Calculated properties

r²SCAN+rVV10 run on Rb2TlTeS (P21/m, No. 11) finished: interband ε2 (3 eV) = 3.8, interband ε2 (5 eV) = 6.3
r²SCAN run on CoIrAl2 (P4/mmm, No. 123) finished: interband ε2 (0.5 eV) = 50, interband ε2 (0.75 eV) = 31, interband ε2 (1 eV) = 19, interband ε2 (1.25 eV) = 16, interband ε2 (1.5 eV) = 16, interband ε2 (2 eV) = 15
r²SCAN run on AgGa2 (I4/mcm, No. 140) finished: interband ε2 (0.5 eV) = 127, interband ε2 (0.75 eV) = 72, interband ε2 (1 eV) = 56, interband ε2 (1.25 eV) = 47, interband ε2 (1.5 eV) = 35, interband ε2 (2 eV) = 23
r²SCAN run on SrCuIn (C2/m) finished: interband ε2 (0.5 eV) = 59, interband ε2 (0.75 eV) = 33, interband ε2 (1 eV) = 32, interband ε2 (1.25 eV) = 25, interband ε2 (1.5 eV) = 20, interband ε2 (2 eV) = 9.8